Computed values

Cs₂GeCl₂At₂ (I4/mmm), using the Cs₂SnCl₂At₂ cell parameters by PBEsol => hole effective mass (harmonic mean over directions) 0.774 m_0, G_Hill 4.74 GPa, polycrystalline Young's modulus (Hill) 11.91 GPa, elastic constant C11 22.15 GPa, elastic constant C12 8.20 GPa
BiInZn₃Se₆ (R3) by HSE06 (remark: doubtful) => hole effective mass (harmonic mean over directions) 0.702 m_0
HfSn4Se10 (P-3m1), -1% biaxial strain in the (0001) plane by rev-vdW-DF2 => hole effective mass (harmonic mean over directions) 0.291 m_0, energy relative to the unstrained structure 2.026 meV atom⁻¹, mean biaxial stress (tension positive) -1.217 GPa
Sn2S3Se (P3m1), +2% biaxial strain in the (0001) plane by r2SCAN+rVV10 => hole effective mass (harmonic mean over directions) 1.014 m_0